Computed values

(110) surface of silicon with every outermost atom terminated by a single fluorine atom, etch step (*Si)(*SiF)2SiF + H2O(g) + H2O(g) → (*Si)(*SiF)2Si(OH) + HF(g) + H2O(g) (H2O replacing F, with a second H2O as the proton's relay), 1.25 nm² cell; r2SCAN+rVV10; Δμz per cell (TS − initial surface, z pointing out of the surface): 0.69 e Å; q_Hirshfeld(reacting Si, TS): 0.17 e; q_Hirshfeld(reacting F, TS): -0.17 e; shift in the out-of-plane dipole per cell relative to the pre-step surface (positive toward vacuum, after reaction and loss of any volatile product): 0.09 e Å